{"formula": "monoclinic Cr2Mn5N2", "sg": "C2/m", "xc": "r²SCAN", "nearest neighbours (Mn–N) [Å]": 1.92, "nearest neighbours (Cr–N) [Å]": 1.93}